DFT results

When the W-Fe-Pt compound WFePt6 (P4/mmm, No. 123) is calculated with MACE-MPA-0 (machine-learned potential), the volume is 15.3 Å³/atom.